First-principles data

## monoclinic hafnium oxide (No. 14), lutetium incorporated on the hafnium sublattice adjacent to tungsten incorporated on the hafnium sublattice, most stable configuration of each charge state
HSE results
remark: the supercell may bias an open shell's anisotropy; not checked against measurements
(+1/0) charge transition level above the VBM at -1.5% hydrostatic volume change: 3.072 eV
(+1/0) charge transition level above the VBM at +1.5% hydrostatic volume change: 3.043 eV
ε(+1/0) − E$_{VBM}$ at -2% biaxial (001) strain: 3.166 eV
ε(+1/0) − E$_{VBM}$ at +2% biaxial (001) strain: 3.027 eV
(+1/0) charge transition level above the VBM at -1% strain under uniaxial stress along [100]: 3.080 eV
(+1/0) charge transition level above the VBM at +1% strain under uniaxial stress along [100]: 3.010 eV

## cubic BAs (F-43m), Be on B's site next to interstitial H, in its lowest form at each charge
HSE results
remark: the pair may not be bound; not checked against measurements
(0/-2) charge transition level above the VBM at -1.5% hydrostatic volume change: 1.528 eV
(0/-2) charge transition level above the VBM at +1.5% hydrostatic volume change: 1.495 eV
charge transition level ε(0/-2) relative to the VBM at -2% biaxial strain in the (001) plane, most favorable defect orientation: 1.433 eV
charge transition level ε(0/-2) relative to the VBM at +2% biaxial strain in the (001) plane, most favorable defect orientation: 1.286 eV
Fermi level above E$_{V}$ at which the stable charge state changes between 0 and -2, for the lowest-energy defect orientation at -1% strain under uniaxial stress along [110]: 1.443 eV
Fermi level above E$_{V}$ at which the stable charge state changes between 0 and -2, for the lowest-energy defect orientation at +1% strain under uniaxial stress along [110]: 1.442 eV

## α-alumina, carbon incorporated on the aluminum sublattice adjacent to lanthanum incorporated on the aluminum sublattice, most stable configuration of each charge state
HSE results
remark: the supercell may bias an open shell's anisotropy; its two charges lie on unlike sites or axes; not checked against measurements
(+1/0) charge transition level above the VBM at -1.5% hydrostatic volume change: 4.516 eV
(+1/0) charge transition level above the VBM at +1.5% hydrostatic volume change: 4.521 eV
ε(+1/0) − E$_{VBM}$ at -2% biaxial (001) strain: 4.883 eV
ε(+1/0) − E$_{VBM}$ at +2% biaxial (001) strain: 3.960 eV
Fermi level above E$_{V}$ at which the stable charge state changes between +1 and 0, for the lowest-energy defect orientation at -1% strain under uniaxial stress along [100]: 4.543 eV
Fermi level above E$_{V}$ at which the stable charge state changes between +1 and 0, for the lowest-energy defect orientation at +1% strain under uniaxial stress along [100]: 4.348 eV

## HfZrO4 (Pc), Y on Zr's site next to a vacancy of O, an ordered alloy, in its lowest form at each charge
HSE results
remark: the supercell may bias an open shell's anisotropy; not checked against measurements
(+2/+1) charge transition level above the VBM at -1.5% hydrostatic volume change: 0.422 eV
(+2/+1) charge transition level above the VBM at +1.5% hydrostatic volume change: 0.452 eV
ε(+2/+1) − E$_{VBM}$ at -2% biaxial (001) strain: 0.429 eV
ε(+2/+1) − E$_{VBM}$ at +2% biaxial (001) strain: 0.450 eV
(+2/+1) charge transition level above the VBM at -1% strain under uniaxial stress along [100]: 0.470 eV
(+2/+1) charge transition level above the VBM at +1% strain under uniaxial stress along [100]: 0.404 eV

## tetragonal rutile tin dioxide, nitrogen incorporated on the oxygen sublattice adjacent to tantalum incorporated on the tin sublattice, most stable configuration of each charge state
HSE results
remark: the pair may not be bound; the supercell may bias an open shell's anisotropy; its two charges lie on unlike sites or axes; not checked against measurements
(+1/0) charge transition level above the VBM at -1.5% hydrostatic volume change: 1.522 eV
(+1/0) charge transition level above the VBM at +1.5% hydrostatic volume change: 1.568 eV
ε(+1/0) − E$_{VBM}$ at -2% biaxial (001) strain: 1.476 eV
ε(+1/0) − E$_{VBM}$ at +2% biaxial (001) strain: 1.623 eV
(+1/0) charge transition level above the VBM at -1% strain under uniaxial stress along [100]: 1.540 eV
(+1/0) charge transition level above the VBM at +1% strain under uniaxial stress along [100]: 1.555 eV

## quartz-type germanium dioxide, magnesium incorporated on the germanium sublattice, most stable configuration of each charge state
HSE results
remark: a doubtful state; the supercell may bias an open shell's anisotropy; not checked against measurements
(0/-1) charge transition level above the VBM at -1.5% hydrostatic volume change: 2.369 eV
(0/-1) charge transition level above the VBM at +1.5% hydrostatic volume change: 2.250 eV
ε(0/-1) − E$_{VBM}$ at -2% biaxial (001) strain: 2.539 eV
ε(0/-1) − E$_{VBM}$ at +2% biaxial (001) strain: 2.040 eV
Fermi level above E$_{V}$ at which the stable charge state changes between 0 and -1, for the lowest-energy defect orientation at -1% strain under uniaxial stress along [100]: 2.431 eV
Fermi level above E$_{V}$ at which the stable charge state changes between 0 and -1, for the lowest-energy defect orientation at +1% strain under uniaxial stress along [100]: 2.332 eV

## β-gallium oxide (No. 12), carbon incorporated on the oxygen sublattice adjacent to calcium incorporated on the gallium sublattice, most stable configuration of each charge state
HSE results
remark: the pair may not be bound; the supercell may bias an open shell's anisotropy; its two charges lie on unlike sites or axes; not checked against measurements
(0/-2) charge transition level above the VBM at -1.5% hydrostatic volume change: 3.737 eV
(0/-2) charge transition level above the VBM at +1.5% hydrostatic volume change: 3.594 eV
ε(0/-2) − E$_{VBM}$ at -2% biaxial (001) strain: 3.838 eV
ε(0/-2) − E$_{VBM}$ at +2% biaxial (001) strain: 3.377 eV
(0/-2) charge transition level above the VBM at -1% strain under uniaxial stress along [100]: 3.710 eV
(0/-2) charge transition level above the VBM at +1% strain under uniaxial stress along [100]: 3.614 eV

## α-quartz SiO2 (P3221), B on Si's site next to Zr on Si's site, in its lowest form at each charge
HSE results
remark: the supercell may bias an open shell's anisotropy; not checked against measurements
(0/-1) charge transition level above the VBM at -1.5% hydrostatic volume change: 2.052 eV
(0/-1) charge transition level above the VBM at +1.5% hydrostatic volume change: 2.036 eV
ε(0/-1) − E$_{VBM}$ at -2% biaxial (001) strain: 2.107 eV
Fermi level above E$_{V}$ at which the stable charge state changes between 0 and -1, for the lowest-energy defect orientation at -1% strain under uniaxial stress along [100]: 2.056 eV
Fermi level above E$_{V}$ at which the stable charge state changes between 0 and -1, for the lowest-energy defect orientation at +1% strain under uniaxial stress along [100]: 2.013 eV

## zircon-type hafnium silicate, fluorine incorporated on the oxygen sublattice adjacent to titanium incorporated on the hafnium sublattice, most stable configuration of each charge state
HSE results
remark: the supercell may bias an open shell's anisotropy; not checked against measurements
(0/-1) charge transition level above the VBM at -1.5% hydrostatic volume change: 5.960 eV
(0/-1) charge transition level above the VBM at +1.5% hydrostatic volume change: 5.666 eV
ε(0/-1) − E$_{VBM}$ at -2% biaxial (001) strain: 6.120 eV
ε(0/-1) − E$_{VBM}$ at +2% biaxial (001) strain: 5.510 eV
Fermi level above E$_{V}$ at which the stable charge state changes between 0 and -1, for the lowest-energy defect orientation at -1% strain under uniaxial stress along [100]: 5.892 eV
Fermi level above E$_{V}$ at which the stable charge state changes between 0 and -1, for the lowest-energy defect orientation at +1% strain under uniaxial stress along [100]: 5.746 eV

## gallium phosphide, magnesium incorporated on the gallium sublattice adjacent to oxygen incorporated on the phosphorus sublattice, most stable configuration of each charge state
HSE results
remark: not checked against measurements
(0/-1) charge transition level above the VBM at -1.5% hydrostatic volume change: 1.695 eV
(0/-1) charge transition level above the VBM at +1.5% hydrostatic volume change: 1.600 eV
charge transition level ε(0/-1) relative to the VBM at -2% biaxial strain in the (001) plane, most favorable defect orientation: 1.524 eV
charge transition level ε(0/-1) relative to the VBM at +2% biaxial strain in the (001) plane, most favorable defect orientation: 1.389 eV
Fermi level above E$_{V}$ at which the stable charge state changes between 0 and -1, for the lowest-energy defect orientation at -1% strain under uniaxial stress along [110]: 1.562 eV
Fermi level above E$_{V}$ at which the stable charge state changes between 0 and -1, for the lowest-energy defect orientation at +1% strain under uniaxial stress along [110]: 1.552 eV

## silicon, sulfur substitutional adjacent to a selenium substitutional, most stable configuration of each charge state
HSE results
(+1/0) charge transition level above the VBM at -1.5% hydrostatic volume change: 1.003 eV
(+1/0) charge transition level above the VBM at +1.5% hydrostatic volume change: 1.037 eV
charge transition level ε(+1/0) relative to the VBM at -2% biaxial strain in the (001) plane, most favorable defect orientation: 0.849 eV
Fermi level above E$_{V}$ at which the stable charge state changes between +1 and 0, for the lowest-energy defect orientation at -1% strain under uniaxial stress along [110]: 0.949 eV
Fermi level above E$_{V}$ at which the stable charge state changes between +1 and 0, for the lowest-energy defect orientation at +1% strain under uniaxial stress along [110]: 1.008 eV

## aluminum nitride, zinc incorporated on the aluminum sublattice adjacent to zinc incorporated on the aluminum sublattice, most stable configuration of each charge state
HSE results
remark: not checked against measurements
(0/-1) charge transition level above the VBM at -1.5% hydrostatic volume change: 0.701 eV
(0/-1) charge transition level above the VBM at +1.5% hydrostatic volume change: 0.723 eV
ε(0/-1) − E$_{VBM}$ at -2% biaxial (001) strain: 0.755 eV
ε(0/-1) − E$_{VBM}$ at +2% biaxial (001) strain: 0.658 eV
Fermi level above E$_{V}$ at which the stable charge state changes between 0 and -1, for the lowest-energy defect orientation at -1% strain under uniaxial stress along [100]: 0.719 eV
Fermi level above E$_{V}$ at which the stable charge state changes between 0 and -1, for the lowest-energy defect orientation at +1% strain under uniaxial stress along [100]: 0.703 eV

## zinc selenide, vacancy on the selenium sublattice adjacent to hydrogen at an interstitial site, most stable configuration of each charge state
HSE results
remark: not checked against measurements
(+1/-1) charge transition level above the VBM at -1.5% hydrostatic volume change: 2.032 eV
(+1/-1) charge transition level above the VBM at +1.5% hydrostatic volume change: 2.142 eV
charge transition level ε(+1/-1) relative to the VBM at -2% biaxial strain in the (001) plane, most favorable defect orientation: 1.902 eV
charge transition level ε(+1/-1) relative to the VBM at +2% biaxial strain in the (001) plane, most favorable defect orientation: 2.029 eV
Fermi level above E$_{V}$ at which the stable charge state changes between +1 and -1, for the lowest-energy defect orientation at -1% strain under uniaxial stress along [110]: 2.031 eV
Fermi level above E$_{V}$ at which the stable charge state changes between +1 and -1, for the lowest-energy defect orientation at +1% strain under uniaxial stress along [110]: 2.074 eV

## anatase titanium dioxide (No. 141), aluminum incorporated on the titanium sublattice adjacent to yttrium incorporated on the titanium sublattice, most stable configuration of each charge state
HSE results
remark: its two charges lie on unlike sites or axes; not checked against measurements
(0/-2) charge transition level above the VBM at -1.5% hydrostatic volume change: 1.269 eV
ε(0/-2) − E$_{VBM}$ at -2% biaxial (001) strain: 1.512 eV
Fermi level above E$_{V}$ at which the stable charge state changes between 0 and -2, for the lowest-energy defect orientation at -1% strain under uniaxial stress along [100]: 1.354 eV

## cubic yttrium oxide, aluminum incorporated on the yttrium sublattice adjacent to silicon incorporated on the yttrium sublattice, most stable configuration of each charge state
HSE results
remark: its two charges lie on unlike sites or axes; not checked against measurements
(+1/-1) charge transition level above the VBM at -1.5% hydrostatic volume change: 4.937 eV
(+1/-1) charge transition level above the VBM at +1.5% hydrostatic volume change: 4.699 eV
charge transition level ε(+1/-1) relative to the VBM at -2% biaxial strain in the (001) plane, most favorable defect orientation: 5.010 eV
charge transition level ε(+1/-1) relative to the VBM at +2% biaxial strain in the (001) plane, most favorable defect orientation: 4.629 eV
Fermi level above E$_{V}$ at which the stable charge state changes between +1 and -1, for the lowest-energy defect orientation at -1% strain under uniaxial stress along [110]: 4.868 eV
Fermi level above E$_{V}$ at which the stable charge state changes between +1 and -1, for the lowest-energy defect orientation at +1% strain under uniaxial stress along [110]: 4.795 eV

## zinc oxide, sodium incorporated on the zinc sublattice adjacent to sodium incorporated on the zinc sublattice, most stable configuration of each charge state
HSE results
remark: the pair may not be bound; not checked against measurements
(-1/-2) charge transition level above the VBM at -1.5% hydrostatic volume change: 1.065 eV
(-1/-2) charge transition level above the VBM at +1.5% hydrostatic volume change: 1.110 eV
ε(-1/-2) − E$_{VBM}$ at -2% biaxial (001) strain: 1.044 eV
ε(-1/-2) − E$_{VBM}$ at +2% biaxial (001) strain: 1.138 eV
Fermi level above E$_{V}$ at which the stable charge state changes between -1 and -2, for the lowest-energy defect orientation at -1% strain under uniaxial stress along [100]: 1.063 eV
Fermi level above E$_{V}$ at which the stable charge state changes between -1 and -2, for the lowest-energy defect orientation at +1% strain under uniaxial stress along [100]: 1.079 eV

## 3C-silicon carbide (No. 216), silver incorporated on the silicon sublattice, most stable configuration of each charge state
HSE results
remark: the spin is unsure; not checked against measurements
(0/-1) charge transition level above the VBM at -1.5% hydrostatic volume change: 1.627 eV
(0/-1) charge transition level above the VBM at +1.5% hydrostatic volume change: 1.604 eV
charge transition level ε(0/-1) relative to the VBM at -2% biaxial strain in the (001) plane, most favorable defect orientation: 1.429 eV
charge transition level ε(0/-1) relative to the VBM at +2% biaxial strain in the (001) plane, most favorable defect orientation: 1.376 eV
Fermi level above E$_{V}$ at which the stable charge state changes between 0 and -1, for the lowest-energy defect orientation at -1% strain under uniaxial stress along [110]: 1.524 eV
Fermi level above E$_{V}$ at which the stable charge state changes between 0 and -1, for the lowest-energy defect orientation at +1% strain under uniaxial stress along [110]: 1.517 eV

## cubic Sc2O3 (Ia-3), N on O's site next to interstitial H, in its lowest form at each charge
HSE results
remark: the pair may not be bound; not checked against measurements
(0/-2) charge transition level above the VBM at -1.5% hydrostatic volume change: 4.708 eV
(0/-2) charge transition level above the VBM at +1.5% hydrostatic volume change: 4.633 eV
charge transition level ε(0/-2) relative to the VBM at -2% biaxial strain in the (001) plane, most favorable defect orientation: 4.685 eV
charge transition level ε(0/-2) relative to the VBM at +2% biaxial strain in the (001) plane, most favorable defect orientation: 4.540 eV
Fermi level above E$_{V}$ at which the stable charge state changes between 0 and -2, for the lowest-energy defect orientation at -1% strain under uniaxial stress along [110]: 4.665 eV
Fermi level above E$_{V}$ at which the stable charge state changes between 0 and -2, for the lowest-energy defect orientation at +1% strain under uniaxial stress along [110]: 4.645 eV

## aluminum arsenide, silicon incorporated on the aluminum sublattice adjacent to tellurium incorporated on the arsenic sublattice, most stable configuration of each charge state
HSE results
remark: the pair may not be bound; not checked against measurements
(+2/0) charge transition level above the VBM at -1.5% hydrostatic volume change: 1.287 eV
(+2/0) charge transition level above the VBM at +1.5% hydrostatic volume change: 1.294 eV
charge transition level ε(+2/0) relative to the VBM at -2% biaxial strain in the (001) plane, most favorable defect orientation: 1.210 eV
charge transition level ε(+2/0) relative to the VBM at +2% biaxial strain in the (001) plane, most favorable defect orientation: 1.168 eV
Fermi level above E$_{V}$ at which the stable charge state changes between +2 and 0, for the lowest-energy defect orientation at -1% strain under uniaxial stress along [110]: 1.222 eV
Fermi level above E$_{V}$ at which the stable charge state changes between +2 and 0, for the lowest-energy defect orientation at +1% strain under uniaxial stress along [110]: 1.254 eV

## gallium nitride, iridium incorporated on the gallium sublattice, most stable configuration of each charge state
HSE results
remark: a doubtful electronic state; not checked against measurements
(+1/0) charge transition level above the VBM at -1.5% hydrostatic volume change: 1.953 eV
(+1/0) charge transition level above the VBM at +1.5% hydrostatic volume change: 1.924 eV
ε(+1/0) − E$_{VBM}$ at +2% biaxial (001) strain: 1.787 eV
Fermi level above E$_{V}$ at which the stable charge state changes between +1 and 0, for the lowest-energy defect orientation at -1% strain under uniaxial stress along [100]: 1.930 eV
Fermi level above E$_{V}$ at which the stable charge state changes between +1 and 0, for the lowest-energy defect orientation at +1% strain under uniaxial stress along [100]: 1.927 eV

## c-indium oxide, molybdenum incorporated on the indium sublattice adjacent to an oxygen interstitial, most stable configuration of each charge state
HSE results
remark: not checked against measurements
(+3/+1) charge transition level above the VBM at -1.5% hydrostatic volume change: 1.120 eV
(+3/+1) charge transition level above the VBM at +1.5% hydrostatic volume change: 1.198 eV
charge transition level ε(+3/+1) relative to the VBM at -2% biaxial strain in the (001) plane, most favorable defect orientation: 1.103 eV
charge transition level ε(+3/+1) relative to the VBM at +2% biaxial strain in the (001) plane, most favorable defect orientation: 1.187 eV
Fermi level above E$_{V}$ at which the stable charge state changes between +3 and +1, for the lowest-energy defect orientation at -1% strain under uniaxial stress along [110]: 1.131 eV
Fermi level above E$_{V}$ at which the stable charge state changes between +3 and +1, for the lowest-energy defect orientation at +1% strain under uniaxial stress along [110]: 1.161 eV

## gallium arsenide, niobium incorporated on the gallium sublattice, most stable configuration of each charge state
HSE results
(+1/0) charge transition level above the VBM at -1.5% hydrostatic volume change: 0.266 eV
(+1/0) charge transition level above the VBM at +1.5% hydrostatic volume change: 0.274 eV
charge transition level ε(+1/0) relative to the VBM at -2% biaxial strain in the (001) plane, most favorable defect orientation: 0.230 eV
charge transition level ε(+1/0) relative to the VBM at +2% biaxial strain in the (001) plane, most favorable defect orientation: 0.167 eV
Fermi level above E$_{V}$ at which the stable charge state changes between +1 and 0, for the lowest-energy defect orientation at -1% strain under uniaxial stress along [110]: 0.221 eV
Fermi level above E$_{V}$ at which the stable charge state changes between +1 and 0, for the lowest-energy defect orientation at +1% strain under uniaxial stress along [110]: 0.244 eV

## β-silicon nitride, carbon incorporated on the nitrogen sublattice adjacent to magnesium incorporated on the silicon sublattice, most stable configuration of each charge state
HSE results
remark: the supercell may bias an open shell's anisotropy; not checked against measurements
(0/-1) charge transition level above the VBM at -1.5% hydrostatic volume change: 1.595 eV
(0/-1) charge transition level above the VBM at +1.5% hydrostatic volume change: 1.589 eV
ε(0/-1) − E$_{VBM}$ at -2% biaxial (001) strain: 1.610 eV
ε(0/-1) − E$_{VBM}$ at +2% biaxial (001) strain: 1.603 eV
Fermi level above E$_{V}$ at which the stable charge state changes between 0 and -1, for the lowest-energy defect orientation at -1% strain under uniaxial stress along [100]: 1.607 eV
Fermi level above E$_{V}$ at which the stable charge state changes between 0 and -1, for the lowest-energy defect orientation at +1% strain under uniaxial stress along [100]: 1.598 eV